Calculated properties

We ran r²SCAN on Mn3Pt (Pm-3n) (spins up-up-down) and found that its magnetic moment is 0.85 μB per atom.
We ran r²SCAN on K4Sn4As2SbP (Cm) and found that its density is 3.986 g/cm³, its mean distance to the nearest neighbour is 2.918 Å, its lattice constant a is 26.69 Å, its lattice constant b is 4.178 Å, its lattice constant c is 7.244 Å and its β of the conventional cell is 105.6 °.
We ran SevenNet-l3i5 (machine-learned potential) on RbKLiP (P2_1/m) and found that its shear modulus (Hill average) is 7.78 GPa, its Young's modulus (Hill average) is 20.32 GPa, its Poisson's ratio (Hill average) is 0.307, its longitudinal speed of sound in a polycrystal is 3.591 km/s, its transverse speed of sound in a polycrystal is 1.897 km/s and its elastic Debye temperature is 200.5 K.
When Ruddlesden-Popper Ba4Zr3S10 (I4/mmm) (-1.5% uniaxial strain along [110]) is calculated with r²SCAN, the volume is 26.4 Å³ per atom.